First-principles data

Ba₃ZnAl₄ [Pmmn] by DFT (r2SCAN) -> crystallographic density Dx 3.86 g/cc, energy relative to competing phases 18 meV atom⁻¹, cohesive energy per atom 3.02 eV/atom, density of states at the Fermi level 0.43 per eV per atom